Computed values

rev-vdW-DF2 gives cleavage of bromine from surface-bound SiBr3Cl, with SiBr2Cl and Br both staying adsorbed, on C54-TiSi2(111) terminated by silicon (remark: not checked against measurements) an energy change of the surface reaction, each species adsorbed on its own of -1.02 eV.

transition-state theory with Eckart tunneling on ωB97M-V//ωB97X-D3(BJ) predicts that the ligand-exchange pathway from AlH(CH3)2 + BCl3 to AlH(CH3)Cl + BCl2CH3 in the gas phase (remark: not checked against measurements; overstated, as the saddle lies below the reactants) has a log10 k at 100 °C (high-pressure limit, k in cm³ molecule⁻¹ s⁻¹) of -15.9, a log10 k at 200 °C (high-pressure limit, k in cm³ molecule⁻¹ s⁻¹) of -15.6, a log10 k at 300 °C (high-pressure limit, k in cm³ molecule⁻¹ s⁻¹) of -15.4 and a log10 k at 400 °C (high-pressure limit, k in cm³ molecule⁻¹ s⁻¹) of -15.2.